First-principles data

| Formula | Space group | Functional | Plasma frequency [eV] | rms Fermi velocity ⟨v_F²⟩^(1/2) [×10⁵ m/s] | ρλ [×10⁻¹⁶ Ω m²] | Smallest principal plasma frequency [eV] | ħω_p (max) [eV] | ρλ along the most favorable axis [×10⁻¹⁶ Ω m²] |
|---|---|---|---|---|---|---|---|---|
| BaCa$_{2}$Au | Cmcm, no. 63 | r2SCAN | 2.69 | 3.32 | 24.3 | 2.63 | 2.77 | 22.5 |